Relaxed structures from a DFT study of interstitial O near the interface of amorphous Al2O3 on bixbyite In2O3(001)

They can include metastable forms and reference structures, such as a clean host or a free molecule. Learned potentials proposed many of the starting structures, and made any amorphous part.

A periodic cell (Al88In96O277), relaxed in HSE06:
461
Lattice="10.1571 10.1571 0 -10.1571 10.1571 0 0 0 26.5713" pbc="T T T"
O -0.588 3.226 0.007
O -3.721 3.989 0.178
O -3.757 14.109 0.218
O 1.916 4.456 0.272
O 1.936 14.664 0.269
O -6.295 9.479 0.371
O 3.857 9.472 0.379
In -7.485 7.778 0.965
In 2.654 7.767 0.969
In -2.3 2.694 1.137
In 0.067 4.952 1.1
In 0.198 9.832 1.081
In -2.295 12.837 1.131
In 0.072 15.109 1.091
In 0.216 20.016 1.099
In -2.561 7.751 1.158
In 7.62 7.767 1.163
In 2.701 12.948 1.242
In 2.697 2.777 1.274
In -4.818 5.432 1.27
In 5.374 5.418 1.322
In -4.876 10.721 1.267
In 5.282 10.727 1.253
O -0.853 1.252 2.119
O -3.856 9.087 2.145
O 6.311 9.095 2.135
O -0.856 11.396 2.105
O 1.177 16.59 2.149
O 1.189 6.425 2.151
O 4.179 14.2 2.245
O -6.164 6.79 2.337
O 4.006 6.787 2.345
O -5.981 14.195 2.264
O -8.447 9.171 2.43
O 1.7 9.166 2.427
O -1.428 4.136 2.496
O -3.378 6.338 2.535
O -1.095 8.661 2.485
O -1.429 14.29 2.489
O -3.349 16.512 2.547
O -1.083 18.832 2.491
O -6.5 11.491 2.572
O 3.655 11.499 2.556
O -3.668 11.876 2.645
O 6.486 11.885 2.635
O 1.362 3.632 2.709
O 1.36 13.788 2.686
In 2.646 5.242 3.336
In -2.34 10.276 3.339
In 7.817 10.287 3.34
In 2.639 15.399 3.323
In -0.188 2.677 3.704
In -4.645 7.76 3.68
In 0.472 7.759 3.66
In 5.516 7.769 3.679
In -0.186 12.828 3.69
In 0.476 17.918 3.663
In -5.247 12.831 3.783
In 4.903 12.838 3.771
In -7.499 10.309 4.014
In 2.657 10.312 3.998
In -2.376 5.226 4.073
In -2.363 15.382 4.079
O 1.343 1.699 4.849
O -1.057 6.806 4.81
O -6.157 8.724 4.767
O 3.999 8.729 4.763
O 1.343 11.857 4.84
O -3.719 13.839 4.833
O 6.433 13.836 4.832
O -1.053 16.966 4.815
O 3.654 4.136 4.928
O 1.721 6.361 4.888
O -3.374 9.187 4.863
O 6.782 9.191 4.86
O -1.416 11.43 4.873
O 8.738 11.432 4.88
O 3.649 14.295 4.916
O 1.724 16.516 4.885
O -3.843 6.438 5.243
O 6.316 6.439 5.243
O -8.909 9.109 5.22
O 1.248 9.111 5.214
O -0.962 4.036 5.27
O -6.064 11.49 5.293
O 4.091 11.493 5.283
O -0.954 14.19 5.266
In 0.149 0.496 6.234
In -2.388 2.698 6.239
In 2.682 2.705 6.24
In 0.151 5.588 6.231
In -7.489 7.775 6.224
In -2.407 7.78 6.218
In 2.666 7.78 6.222
In 7.749 7.781 6.218
In -4.932 9.966 6.219
In 5.221 9.97 6.215
In 0.151 10.654 6.229
In -2.384 12.853 6.237
In 2.68 12.862 6.233
In 5.212 15.056 6.246
In 0.154 15.744 6.231
In -4.941 15.059 6.251
O 1.265 4.052 7.21
O -6.065 6.439 7.202
O 4.091 6.442 7.201
O -0.98 9.123 7.178
O -3.818 11.519 7.185
O 6.335 11.52 7.185
O 1.266 14.207 7.21
O -0.981 19.278 7.178
O -6.518 9.204 7.548
O 3.638 9.206 7.546
O -1.044 1.727 7.644
O -3.366 4.127 7.56
O -1.429 6.365 7.556
O 1.331 6.818 7.649
O -3.752 8.755 7.627
O 6.403 8.757 7.624
O -8.445 11.441 7.591
O 1.712 11.441 7.588
O -1.041 11.885 7.641
O -3.362 14.283 7.56
O -1.428 16.521 7.557
O 1.332 16.972 7.649
O -6.133 13.826 7.683
O 4.021 13.823 7.677
In 2.679 5.247 8.438
In -2.406 10.327 8.405
In 7.749 10.326 8.404
In 2.679 15.402 8.439
In 0.496 2.706 8.767
In -5.298 7.796 8.755
In -0.211 7.789 8.763
In 4.858 7.796 8.753
In -4.586 12.865 8.78
In 0.496 12.863 8.767
In 5.568 12.865 8.779
In -0.211 17.944 8.762
In -2.391 5.251 9.093
In -7.48 10.325 9.11
In 2.674 10.325 9.109
In -2.389 15.406 9.095
O -3.745 6.828 9.833
O 6.412 6.827 9.831
O -1.044 3.671 9.865
O 1.325 8.764 9.888
O -1.434 9.217 9.929
O 8.722 9.215 9.927
O -3.366 11.449 9.938
O 6.789 11.448 9.937
O -6.141 11.89 9.93
O 4.014 11.89 9.93
O -1.042 13.826 9.869
O 1.326 18.92 9.884
O 1.707 4.131 9.979
O 3.632 6.391 9.961
O 1.707 14.287 9.982
O 3.631 16.547 9.96
O -3.79 4.071 10.299
O -0.968 6.44 10.325
O -6.073 9.157 10.315
O 4.082 9.157 10.313
O -3.788 14.228 10.301
O -0.966 16.595 10.328
O 1.254 1.369 10.354
O 1.252 11.524 10.354
In -2.378 2.719 11.276
In 2.681 2.69 11.342
In 0.138 4.887 11.297
In -4.91 5.612 11.276
In 5.247 5.612 11.277
In -7.476 7.825 11.299
In -2.434 7.8 11.273
In 2.68 7.827 11.3
In 7.722 7.797 11.271
In 0.118 10.004 11.301
In -4.962 10.695 11.323
In 5.192 10.694 11.322
In 2.68 12.844 11.344
In -2.376 12.876 11.281
In 0.139 15.042 11.302
In 0.118 20.161 11.295
O -3.867 9.147 12.221
O 6.289 9.144 12.217
O -6.023 14.202 12.163
O 4.135 14.2 12.159
O 1.234 6.435 12.341
O 1.236 16.589 12.349
O -0.986 1.377 12.365
O -0.985 11.534 12.373
O -1.406 4.127 12.625
O -3.358 6.375 12.594
O -1.064 8.779 12.626
O -8.477 9.197 12.645
O -3.739 11.976 12.63
O 6.418 11.972 12.628
O -1.403 14.282 12.633
O -3.359 16.53 12.594
O -1.064 18.937 12.622
O 1.355 3.658 12.738
O -6.126 6.878 12.675
O 4.027 6.88 12.677
O 1.679 9.196 12.656
O 1.356 13.812 12.744
O -6.531 11.47 12.836
O 3.623 11.465 12.838
In 2.734 5.276 13.377
In -2.486 10.293 13.427
In 7.673 10.293 13.419
In 2.744 15.428 13.378
In 0.389 7.754 13.783
In 0.386 17.915 13.779
In -0.166 2.734 13.9
In -4.637 7.746 13.923
In 5.518 7.749 13.921
In -5.237 12.892 13.856
In -0.162 12.888 13.91
In 4.923 12.884 13.853
In -2.285 5.315 14.138
In -2.285 15.471 14.142
In -7.586 10.217 14.267
In 2.567 10.217 14.279
O 3.821 4.251 14.803
O -1.241 6.988 14.85
O 3.83 14.392 14.8
O -1.243 17.146 14.847
O -3.171 8.956 14.87
O 6.984 8.961 14.864
O 1.065 1.414 15.049
O 4.171 9.05 14.983
O -5.983 9.051 14.978
O -3.433 3.568 15.077
O 1.061 11.563 15.067
O -3.438 13.73 15.083
O -4.041 6.141 15.239
O 6.116 6.146 15.238
O 2.14 6.282 15.239
O -1.478 11.284 15.195
O 8.68 11.283 15.189
O -4.349 11.404 15.202
O 5.8 11.401 15.208
O 2.186 16.433 15.239
O -0.812 4.169 15.309
O -0.81 14.322 15.322
O 1.103 8.899 15.427
O 1.115 19.063 15.408
Al -2.9 12.162 15.787
Al 7.255 12.156 15.782
Al -2.153 8.07 15.94
Al 7.999 8.074 15.932
Al -0.006 0.174 16.065
Al -5.371 10.294 16.08
Al -0.016 10.33 16.083
Al 4.781 10.29 16.089
Al -4.123 4.735 16.244
O -6.81 11.32 16.227
O 3.338 11.308 16.247
Al -4.133 14.899 16.244
Al 3.054 4.933 16.275
Al 3.073 15.073 16.275
O 1.6 3.87 16.405
O 1.611 14.018 16.402
Al 1.714 17.441 16.649
Al 1.925 2.092 16.692
Al 0.049 4.773 16.701
Al 1.663 7.296 16.655
Al 1.921 12.241 16.716
Al 0.07 14.927 16.703
O -1.017 9.061 16.912
O -1.003 19.211 16.89
O 4.641 14.24 17.111
O -5.529 14.254 17.111
O 0.103 6.501 17.182
O 0.147 16.66 17.155
O 7.058 7.617 17.346
O -2.697 4.875 17.388
O -3.09 7.604 17.353
O -2.7 15.04 17.385
O 0.654 1.077 17.497
O 0.634 11.236 17.52
O 7.304 12.216 17.55
O 2.849 6.126 17.627
O -4.577 9.902 17.581
O 5.568 9.902 17.596
O -2.842 12.22 17.557
O 2.878 16.267 17.631
O 1.461 8.495 18.011
O 1.504 18.65 17.988
O -0.399 3.934 18.291
O -0.384 14.102 18.304
Al -0.253 18.289 18.308
O 2.455 2.77 18.448
Al -2.161 3.471 18.407
Al -2.565 6.32 18.395
Al -0.295 8.141 18.353
Al -2.152 13.642 18.401
Al -2.567 16.49 18.379
O 2.46 12.935 18.457
Al -4.292 8.302 18.573
Al 5.863 8.306 18.588
Al -5.983 13.359 18.554
Al 4.18 13.359 18.557
Al -3.641 10.978 18.719
Al 6.517 10.977 18.716
O -6.001 7.997 18.975
O 4.152 7.996 18.995
Al -9.351 10.89 19.235
Al 1.097 3.599 19.316
Al -7.547 8.713 19.341
Al 2.604 8.721 19.332
Al 0.758 10.867 19.26
Al 1.105 13.744 19.345
Al 3.32 6.198 19.395
O -3.942 6.594 19.397
O 6.231 6.612 19.407
O -1.258 6.958 19.442
O -5.139 11.974 19.375
O 5.023 11.979 19.391
Al 3.385 16.387 19.386
O -1.215 17.094 19.382
O -0.355 19.71 19.541
O 4.295 4.564 19.645
O -3.329 9.414 19.593
O 6.868 9.417 19.584
O -0.416 9.543 19.598
O 4.302 14.727 19.648
O -3.218 3.907 19.721
O 2.459 10.433 19.73
O -3.216 14.063 19.714
O -7.672 10.425 19.752
O 7.746 11.62 20.031
O 0.315 2.205 20.14
O -2.436 11.604 20.056
O 1.863 4.914 20.191
O 0.3 12.356 20.159
O 2.111 7.347 20.299
O 1.908 15.018 20.257
O 2.117 17.477 20.285
Al -4.217 5.309 20.588
Al 8.333 9.856 20.583
Al -4.192 15.482 20.587
Al -1.912 9.838 20.659
Al -6.215 11.194 20.773
Al 3.912 11.168 20.788
Al -3.656 12.738 20.921
Al 6.478 12.721 20.912
O 4.218 6.222 21.218
O -5.874 6.272 21.206
Al -1.609 6.785 21.245
Al -1.509 16.903 21.176
Al 3.709 4.283 21.42
Al 3.678 14.395 21.401
Al -0.903 2.285 21.527
O 3.089 12.635 21.515
O -7.042 12.665 21.498
Al 1.634 6.166 21.615
Al -0.897 12.427 21.56
Al 1.703 16.317 21.636
O -2.863 5.68 21.734
O 8.168 8.389 21.698
O -4.621 11.412 21.743
O 5.527 11.376 21.736
O -2.787 15.833 21.685
O -2.263 8.377 21.796
O -6.401 9.514 21.78
O 3.657 9.526 21.768
O -4.687 14.134 21.789
O 5.439 14.102 21.78
O -0.129 6.106 21.983
O -0.967 10.697 22.019
O 9.223 10.719 21.991
O -0.06 16.254 21.979
O -2.412 2.942 22.107
Al 3.902 7.733 22.128
O -2.398 13.112 22.125
Al -6.157 7.732 22.192
O 0.138 3.394 22.479
O 0.143 13.548 22.507
O 2.463 4.685 22.653
O 5.681 7.91 22.716
O 2.504 14.834 22.694
Al 1.825 2.885 22.792
O 2.306 7.372 22.832
Al 1.823 13.024 22.824
O -8.621 11.159 22.945
O 2.413 17.519 22.859
O 1.497 11.149 22.991
Al -3.229 4.24 23.081
Al -3.218 14.438 23.078
Al 7.284 8.463 23.216
Al 2.927 10.145 23.237
Al -7.184 10.181 23.212
Al -3.214 8.316 23.342
Al 0.046 0.13 23.396
Al -0.205 4.955 23.389
Al 0.006 10.251 23.422
Al -0.186 15.124 23.396
O -4.928 7.745 23.486
Al 5.746 11.348 23.477
Al -4.408 11.384 23.485
O 4.73 7.778 23.824
O 0.086 8.591 23.982
O -3.248 10.047 23.978
O 7.015 10.092 23.952
O 0.128 18.784 23.971
O -6.018 11.094 24.149
O -4.043 15.645 24.129
O -1.732 4.688 24.16
O -4.037 5.392 24.178
O 4.145 11.019 24.151
O -3.998 12.931 24.185
O 6.143 12.896 24.171
O -1.732 14.904 24.155
O -2.219 7.405 24.449
O -2.162 17.629 24.437
Al 1.73 7.697 24.536
Al 1.778 17.877 24.535
O 1.642 3.176 24.581
O 0.836 5.873 24.563
O 1.64 13.332 24.604
O 0.865 16.053 24.557
O -7.637 9.367 24.655
O 2.457 9.354 24.691
O -0.631 1.095 24.782
O -0.672 11.224 24.803
Al -5.326 6.356 24.901
Al 4.777 6.266 24.984
Al 2.295 4.871 25.178
Al -2.664 5.826 25.244
Al 2.322 15.038 25.161
Al -2.669 16.07 25.204
O 4.093 4.555 25.305
O 4.102 14.748 25.321
Al -0.722 7.797 25.417
Al -2.237 10.516 25.389
Al 7.974 10.558 25.397
Al -0.667 17.982 25.428
O 3.069 6.76 25.513
O 3.141 16.976 25.455
Al 0.484 2.288 25.594
Al 0.466 12.424 25.588
Al -4.907 13.391 25.617
Al 5.257 13.427 25.59
Al -6.926 10.635 25.767
Al 3.222 10.618 25.772
O -4.138 6.72 26.3
O 6.026 6.685 26.317
O -1.565 9.16 26.335
O 8.649 9.194 26.341
O 0.908 18.258 26.338
O 0.852 8.088 26.359
O 4.208 12.159 26.442
O -1.379 6.35 26.55
O -8.567 11.344 26.548
O -3.23 11.327 26.528
O 1.586 11.344 26.548
O 6.947 11.331 26.53
O -5.959 12.15 26.464
O -1.368 16.548 26.533
O -0.587 13.39 26.568

A periodic cell (Al88In96O277, charge -1, net moment 1 μB), relaxed in HSE06:
461
Lattice="10.1571 10.1571 0 -10.1571 10.1571 0 0 0 26.5713" pbc="T T T"
O -0.577 13.407 0.019
O -3.72 3.985 0.184
O -3.776 14.109 0.247
O 1.908 4.458 0.283
O 1.949 14.695 0.281
O -6.289 9.51 0.359
O 3.849 9.495 0.398
In -7.476 7.805 0.955
In 2.646 7.781 0.978
In -2.292 2.685 1.109
In 0.055 4.964 1.087
In -2.57 7.767 1.15
In 0.194 9.854 1.08
In -2.295 12.855 1.135
In 0.074 15.136 1.083
In 0.22 20.032 1.075
In 7.623 7.788 1.153
In 5.291 10.74 1.245
In 2.703 12.967 1.246
In 2.685 2.78 1.271
In -4.82 5.438 1.25
In 5.381 5.427 1.347
In -4.874 10.741 1.264
O -0.849 1.261 2.111
O -3.861 9.101 2.145
O 6.314 9.107 2.137
O -0.86 11.409 2.109
O 1.176 16.608 2.149
O 1.182 6.432 2.15
O -6.162 6.806 2.326
O -5.99 14.203 2.269
O 4.183 14.218 2.251
O 4.006 6.797 2.362
O -8.447 9.19 2.426
O 1.694 9.18 2.433
O -1.429 4.139 2.483
O -3.381 6.346 2.527
O -1.1 8.674 2.483
O -1.425 14.308 2.492
O -1.08 18.848 2.484
O -6.501 11.501 2.57
O 3.658 11.513 2.56
O -3.668 11.886 2.65
O 6.494 11.894 2.624
O -3.337 16.531 2.557
O 1.362 3.635 2.716
O 1.364 13.802 2.692
In 2.64 5.248 3.334
In -2.343 10.284 3.34
In 7.82 10.294 3.333
In 2.642 15.415 3.317
In -0.192 2.681 3.697
In -4.646 7.765 3.673
In 0.467 7.768 3.656
In 5.521 7.78 3.681
In -0.184 12.841 3.688
In 0.475 17.933 3.656
In -5.251 12.84 3.782
In 4.906 12.846 3.764
In -7.5 10.316 4.011
In 2.66 10.321 3.997
In -2.378 5.228 4.059
In -2.36 15.393 4.082
O 1.34 1.702 4.849
O -1.06 6.808 4.804
O -6.157 8.728 4.766
O 4.002 8.738 4.766
O 1.343 11.863 4.839
O -3.718 13.846 4.831
O 6.434 13.838 4.829
O -1.048 16.976 4.817
O 3.652 4.141 4.931
O 1.718 6.367 4.885
O -3.376 9.19 4.863
O 6.787 9.198 4.861
O -1.415 11.438 4.872
O 8.738 11.434 4.876
O 3.65 14.302 4.916
O 1.726 16.524 4.883
O -3.846 6.439 5.237
O 6.319 6.446 5.249
O -8.909 9.114 5.219
O 1.249 9.116 5.215
O -0.966 4.039 5.263
O -6.065 11.493 5.292
O 4.096 11.5 5.284
O -0.953 14.197 5.268
In 0.148 0.498 6.232
In -2.389 2.698 6.236
In 2.68 2.707 6.239
In 0.149 5.588 6.224
In -7.488 7.779 6.224
In -2.411 7.779 6.214
In 2.667 7.783 6.219
In 7.753 7.786 6.22
In -4.934 9.966 6.218
In 5.224 9.974 6.216
In 0.152 10.657 6.227
In -2.383 12.857 6.235
In 2.683 12.868 6.231
In -4.94 15.061 6.25
In 5.212 15.058 6.245
In 0.159 15.751 6.231
O 1.262 4.05 7.205
O -6.065 6.441 7.202
O 4.09 6.443 7.196
O -0.981 9.122 7.17
O -3.817 11.52 7.18
O 6.338 11.52 7.188
O 1.268 14.211 7.208
O -0.978 19.28 7.186
O -1.431 6.362 7.55
O -6.52 9.204 7.55
O 3.642 9.206 7.545
O -1.045 1.726 7.64
O -3.366 4.126 7.557
O 1.33 6.816 7.643
O -3.755 8.754 7.626
O 6.406 8.758 7.625
O -8.445 11.438 7.592
O 1.717 11.443 7.584
O -1.039 11.885 7.639
O -3.362 14.283 7.558
O -1.426 16.522 7.559
O -6.133 13.826 7.681
O 4.023 13.824 7.679
O 1.333 16.976 7.65
In 2.677 5.245 8.434
In -2.405 10.325 8.4
In 7.753 10.323 8.411
In 2.681 15.403 8.441
In 0.495 2.7 8.766
In -5.302 7.796 8.759
In -0.21 7.786 8.756
In 4.863 7.793 8.75
In -4.588 12.861 8.778
In 0.501 12.861 8.765
In 5.57 12.862 8.783
In -0.211 17.942 8.772
In -2.392 5.243 9.091
In -7.489 10.317 9.116
In 2.683 10.326 9.106
In -2.385 15.403 9.095
O -3.747 6.822 9.827
O 6.416 6.825 9.832
O -1.048 3.656 9.861
O 1.333 8.761 9.875
O -1.43 9.211 9.919
O 8.718 9.208 9.941
O -3.367 11.443 9.931
O 6.79 11.438 9.94
O -6.144 11.881 9.923
O 4.022 11.882 9.93
O -1.039 13.824 9.861
O 1.321 18.914 9.897
O 1.706 4.121 9.97
O 3.636 6.387 9.951
O 1.709 14.284 9.979
O 3.627 16.548 9.964
O -3.786 4.063 10.299
O -0.969 6.431 10.313
O -6.079 9.152 10.32
O 4.096 9.153 10.311
O 1.261 11.52 10.349
O -3.785 14.222 10.293
O -0.963 16.589 10.331
O 1.243 1.357 10.358
In -2.376 2.699 11.286
In 0.133 4.874 11.286
In -4.908 5.608 11.276
In 5.25 5.603 11.273
In -7.482 7.822 11.315
In -2.43 7.794 11.266
In 2.689 7.823 11.291
In 7.721 7.787 11.287
In 0.131 9.993 11.294
In -4.965 10.691 11.326
In 5.202 10.682 11.334
In -7.48 12.832 11.339
In 2.689 12.839 11.342
In -2.372 12.869 11.273
In 0.145 15.037 11.305
In 0.109 20.151 11.322
O -6.027 14.19 12.14
O 4.137 14.195 12.15
O -3.86 9.142 12.211
O 1.235 6.428 12.304
O 6.287 9.13 12.253
O -1 1.355 12.39
O -0.976 11.522 12.35
O 1.231 16.582 12.366
O -1.408 4.118 12.614
O -3.354 6.371 12.585
O -1.049 8.766 12.611
O 1.696 9.188 12.647
O -3.736 11.97 12.622
O 6.421 11.954 12.633
O -1.395 14.266 12.62
O -3.355 16.505 12.591
O -1.077 18.917 12.649
O 1.345 3.646 12.724
O -6.119 6.878 12.675
O 4.032 6.868 12.667
O -8.489 9.185 12.661
O 1.37 13.805 12.74
O -6.534 11.46 12.832
O 3.631 11.459 12.836
In 2.723 5.267 13.347
In -2.47 10.283 13.411
In 2.752 15.424 13.382
In 7.656 10.247 13.491
In 0.409 7.736 13.774
In 0.363 17.891 13.817
In -0.168 2.72 13.902
In -4.632 7.748 13.928
In 5.518 7.721 13.934
In -5.239 12.891 13.85
In -0.145 12.865 13.898
In 4.935 12.872 13.856
In -2.277 5.317 14.126
In -2.274 15.441 14.142
In -7.598 10.211 14.282
In 2.587 10.204 14.281
O 3.81 4.257 14.771
O -1.235 6.994 14.832
O 3.894 14.422 14.787
O 6.973 8.886 14.944
O -3.158 8.958 14.859
O -1.253 17.097 14.884
O 1.036 1.39 15.045
O 4.172 9.023 14.988
O -5.979 9.051 14.986
O -3.426 3.549 15.073
O 1.085 11.553 15.057
O -3.441 13.728 15.058
O -4.015 6.143 15.232
O 6.145 6.15 15.25
O 2.098 6.292 15.185
O 8.665 11.243 15.214
O -1.464 11.286 15.162
O -4.354 11.409 15.195
O 5.818 11.36 15.191
O 2.219 16.438 15.239
O -0.818 4.171 15.289
O -0.773 14.297 15.302
O 1.107 8.898 15.409
O 1.107 19.046 15.424
Al 7.25 12.141 15.79
Al -2.892 12.158 15.76
Al -2.135 8.079 15.933
Al 7.923 7.926 16.043
Al -0.046 0.113 16.093
Al 4.813 10.246 16.101
Al -5.377 10.309 16.084
Al 0.008 10.333 16.078
Al -4.103 4.732 16.23
Al 3.04 4.937 16.237
O -6.831 11.319 16.204
O 3.371 11.287 16.239
O 1.678 14.012 16.346
Al -4.103 14.901 16.259
Al 3.122 15.081 16.27
O 1.588 3.868 16.358
Al 1.647 7.308 16.624
Al 1.89 2.082 16.676
Al 0.044 4.779 16.683
Al 1.962 12.241 16.707
Al 0.134 14.925 16.658
Al 1.747 17.442 16.661
O -1.002 9.074 16.903
O -1.044 19.131 16.914
O 4.67 14.236 17.103
O -5.541 14.287 17.086
O 0.088 6.512 17.162
O 0.211 16.636 17.151
O -3.081 7.634 17.346
O -2.667 14.983 17.341
O -2.693 4.89 17.381
O 0.632 1.049 17.488
O 7.062 7.413 17.515
O 0.667 11.243 17.509
O -2.786 12.197 17.521
O 7.288 12.224 17.548
O 2.807 6.138 17.568
O -4.568 9.945 17.582
O 5.617 9.863 17.603
O 2.941 16.28 17.625
O 1.47 8.523 17.974
O 1.501 18.638 18
O -0.265 14.068 18.226
O -0.412 3.921 18.252
Al -2.009 13.595 18.324
Al -0.273 18.204 18.316
O 2.409 2.763 18.409
Al -2.165 3.475 18.401
Al -2.558 6.341 18.384
Al -0.275 8.161 18.357
O 2.504 12.945 18.439
Al -6.045 13.415 18.529
Al -4.268 8.353 18.567
Al 4.22 13.37 18.557
Al 5.913 8.253 18.672
Al -3.633 11.046 18.72
Al 6.533 10.966 18.724
Al -2.67 16.2 18.673
O -5.979 8.043 18.958
O 4.159 7.957 18.96
Al -9.345 10.886 19.23
Al 1.071 3.616 19.299
Al -7.539 8.735 19.335
Al 2.631 8.72 19.297
Al 0.791 10.879 19.253
O -5.122 12.069 19.312
Al 1.161 13.756 19.335
Al 3.227 6.179 19.353
O -3.936 6.624 19.386
O -1.256 6.988 19.433
O 5.043 11.983 19.388
Al 3.468 16.435 19.375
O -1.183 16.996 19.422
O -0.333 19.689 19.538
O 4.12 4.583 19.623
O 6.894 9.436 19.619
O -3.325 9.482 19.598
O -0.408 9.578 19.588
O 4.338 14.747 19.641
O -3.207 3.934 19.717
O 6.234 6.688 19.683
O 2.493 10.431 19.721
O -2.842 14.24 19.68
O -7.651 10.448 19.75
O -2.408 11.696 20.041
O 7.769 11.651 20.016
O 0.321 2.212 20.126
O 1.72 4.985 20.142
O 0.342 12.374 20.149
O 2.047 7.379 20.239
O 1.965 15.001 20.286
O 2.17 17.483 20.283
Al -4.195 5.337 20.588
Al -1.9 9.9 20.648
Al 8.377 9.867 20.588
Al -6.155 11.28 20.746
Al 3.929 11.171 20.799
Al 6.497 12.738 20.903
Al -3.564 13.015 20.851
O -5.829 6.318 21.191
Al -1.586 6.823 21.241
Al -1.35 16.951 21.216
Al 5.926 6.106 21.306
O 4.07 6.28 21.308
Al 3.785 4.346 21.403
Al 3.692 14.387 21.381
Al -0.888 2.319 21.513
Al -0.887 12.478 21.523
O 3.098 12.639 21.518
O -6.994 12.719 21.498
Al 1.664 6.227 21.598
Al 1.797 16.324 21.649
O -2.843 5.715 21.728
O 8.323 8.429 21.717
O 5.539 11.407 21.731
O -4.576 11.615 21.683
O -2.248 8.422 21.782
O -6.312 9.582 21.773
O 3.666 9.581 21.821
O 5.456 14.126 21.776
O -4.584 14.397 21.762
O -2.588 15.937 21.906
O -0.112 6.17 21.999
O -0.963 10.749 22.006
O 9.249 10.765 21.977
O 0.062 16.279 22.018
O -2.397 2.971 22.099
Al -6.105 7.784 22.177
O 5.813 7.784 22.197
O -2.364 13.169 22.151
Al 3.97 7.817 22.297
O 0.149 3.43 22.464
O 0.162 13.588 22.496
O 2.471 4.712 22.612
O 2.568 14.849 22.712
Al 1.847 2.941 22.764
O 2.293 7.449 22.846
Al 1.834 13.06 22.828
O -8.6 11.196 22.933
O 2.48 17.552 22.858
O 1.48 11.197 23.016
Al -3.215 4.261 23.071
Al 7.195 8.397 23.102
Al -7.143 10.244 23.184
Al -3.141 14.455 23.151
Al -3.193 8.366 23.326
Al 2.903 10.198 23.258
Al 0.065 0.147 23.368
Al -0.185 4.994 23.37
Al -0.013 10.298 23.419
Al -4.374 11.471 23.419
Al -0.158 15.154 23.415
O -4.894 7.777 23.485
Al 5.733 11.354 23.47
O -3.237 10.107 23.941
O 6.963 10.053 23.899
O 4.645 7.784 23.998
O 0.076 8.645 23.996
O 0.182 18.806 23.963
O -1.715 4.722 24.147
O -5.977 11.16 24.12
O -4.029 15.688 24.145
O -4.027 5.407 24.174
O 4.126 11.075 24.166
O 6.153 12.903 24.167
O -3.976 12.994 24.188
O -1.684 14.918 24.238
O -2.217 7.445 24.442
O -2.17 17.679 24.407
Al 1.725 7.728 24.544
Al 1.813 17.919 24.52
O 1.643 3.21 24.567
O 0.844 5.901 24.568
O -7.583 9.406 24.623
O 1.634 13.377 24.61
O 0.898 16.091 24.573
O 2.455 9.386 24.712
O -0.643 1.098 24.754
O -0.684 11.266 24.808
Al -5.308 6.387 24.892
Al 4.774 6.299 25.032
Al 2.287 4.895 25.197
Al -2.647 5.859 25.221
Al 2.34 15.071 25.173
Al -2.648 16.134 25.204
O 4.094 4.584 25.31
Al 7.948 10.532 25.337
O 4.12 14.776 25.345
Al -0.73 7.844 25.419
Al -2.25 10.552 25.378
Al -0.654 18.019 25.393
O 3.166 17.012 25.459
Al 0.478 2.299 25.558
O 3.029 6.765 25.592
Al 0.466 12.454 25.588
Al -4.909 13.414 25.622
Al 5.265 13.436 25.584
Al -6.904 10.668 25.744
Al 3.223 10.644 25.786
O -4.121 6.739 26.296
O -1.59 9.194 26.334
O 8.654 9.212 26.323
O 0.926 18.305 26.332
O 6.048 6.695 26.353
O 0.83 8.132 26.375
O -1.375 6.377 26.54
O 6.947 11.319 26.497
O -8.566 11.364 26.523
O -3.241 11.358 26.523
O -5.963 12.173 26.459
O 4.213 12.18 26.456
O -1.348 16.593 26.523
O -0.587 3.235 26.559
O 1.586 11.377 26.552
